{"compound": "TiNiGe", "space_group": "Pnma, #62", "system": "(010) in-plane biaxial strain of -1.2%", "method": "PBEsol", "longest center-to-vertex distance in the Ni coordination polyhedron [Å]": 2.927, "out-of-plane strain normal to (010) [%]": 1.168}